DFT results

| Formula | Space group | Case | Theory | Remark | Result |
|---|---|---|---|---|---|
| Cu4K4SeS3 | Imm2, No. 44 | - | HSE06 | - | volume per atom 22.7 A^3/atom |
| Ru2MnTa | P4/mmm, No. 123 | - | r2SCAN | - | density of states within about 0.2 eV of the Fermi energy 0.454 states/eV per atom; mean carrier speed at the Fermi energy 3.763 10⁵ m/s; spin polarization around the Fermi energy 65.19 %; largest on-site spin moment 3.783 μ_B |
| RbCsBr2F2 | I4mm, No. 107 | under an applied pressure of 1 GPa | r2SCAN | - | volume per atom 27.7 A^3/atom |
| ordered Ge0.5Si2.5C | Pmm2, No. 25 | under uniaxial strain of +3.6% in the [100] direction | HISS | doubtful | theoretical min. direct gap 0.446 eV |